Simulation summary

formula; symmetry; system; method; remark; result
Mn2CoAl; P4mm; -; r2SCAN; -; "DOS within ~0.2 eV of EF 0.541 states/eV per atom; avg. Fermi velocity vF 3.108 10⁵ m/s; spin polarization near EF -19.36 %"
cubic NbTa; Fd-3m; -; PET-OMAD-S (machine-learned potential); without LO-TO splitting; highest optical phonon frequency at Γ 194 1/cm
tetragonal SnV2; I4/mmm; (100) biaxial strain, ε∥ = +2%, ε⊥ = 0; r2SCAN; without LO-TO splitting; highest optical phonon frequency at Γ 270 1/cm
rhombohedral Zn3CdO4; R-3m; -; PBEsol; doubtful: the gap is so narrow that the bands may be inverted; mh* (harmonic average over directions) 0.752 m0
orthorhombic AuPtRuV; Pmmm; under biaxial strain of +3% in the (100) plane; r2SCAN+D3(BJ)-ATM; doubtful; magnetization M 0.05 μ_B/atom
HfZrS4; P2/m; -2.4% biaxial strain in the (001) plane, other dimensions held; vdW-DF-C09; -; calculated energy gap 0.57 eV
tetragonal Ba2PoTe; P4/mmm; -; PBEsol0; -; calculated energy gap 2.70 eV
Sn2PbSiO8; C2/m; -; r2SCAN; without LO-TO splitting; highest optical phonon frequency at Γ 782 1/cm